Calculated properties

Ti adatom on bare NiAl(110); r2SCAN+rVV10; distance to the nearest Ni atom (at its lowest site) 2.36 Å; height above the clean surface's outermost atom (at its lowest site) 1.75 Å; Bader charge (at its lowest site) 0.92 e; magnitude of its Hirshfeld spin moment (at its lowest site) 1.56 μB
adsorbed Sn monomer on clean NiSi(010) (Miller indices referred to the Pnma cell with shortest edge b); r2SCAN+rVV10 (remark: probably depends on the cell's size; the thin slab distorts; the surface is metastable, as it has a lower form); distance to the nearest Ni atom (at its lowest site) 2.60 Å; height above the clean surface's outermost atom (at its lowest site) 1.39 Å; Bader charge (at its lowest site) 0.40 e; magnitude of its Hirshfeld spin moment (at its lowest site) 0.00 μB